With HSE, we obtain for Li3Mg2UO6 (C2/m) a calculated minimum direct band gap of 4.06 eV.